Computed values

formula; system; method; remark; result
Si-doped polar orthorhombic HfO₂ (Pca2₁) with Si on 6.25% of cation sites; (001) layer biaxially strained by 0%, one Hf₃₀Si₂O₆₄ quasirandom cell, no configurational averaging; r²SCAN+rVV10; -; "average Born effective charge of Si 4.36 e; average Born effective charge of Hf 5.18 e; average Born effective charge of O -2.56 e"
silicon-doped tetragonal ZrO₂ (P42/nmc) at 6.25% cation substitution, dopants stacked in consecutive adjacent cation planes normal to the polar structure's b axis; fully relaxed Zr₃₀Si₂O₆₄ supercell; r²SCAN+rVV10; -; "average Born effective charge of Si 3.73 e; average Born effective charge of Zr 5.43 e; average Born effective charge of O -2.66 e"
Si-doped m-HfO₂ (space group P21/c), 3.12 cat.% Si, with uncompensated O vacancies at 3.12% of O sites; fully relaxed, single Hf₃₁SiO₆₂ SQS; r²SCAN+rVV10; -; "average Born effective charge of Si 1.92 e; average Born effective charge of Hf 5.17 e; average Born effective charge of O -2.61 e"
Si-doped polar orthorhombic (Pca2_1) HfO₂ with Si on 6.25% of the cation sites and uncompensated vacancies on 1.56% of the O sites; fully relaxed, single Hf₃₀Si₂O₆₃ SQS; r²SCAN+rVV10; -; "average Born effective charge of Si 4.37 e; average Born effective charge of Hf 5.12 e; average Born effective charge of O -2.58 e"
P21/c monoclinic phase of Hf₀.₅Zr₀.₅O₂ with Si dopants occupying 6.25% of cation sites; film constrained in plane to the (111) net of the polar phase, biaxially strained by -1%, own lowest-energy orientation, alloy modeled by one Hf₁₅Zr₁₅Si₂O₆₄ SQS; r²SCAN+rVV10; the monoclinic phase is strongly distorted; "average Born effective charge of Si 4.15 e; average Born effective charge of Hf 5.21 e; average Born effective charge of Zr 5.28 e; average Born effective charge of O -2.59 e"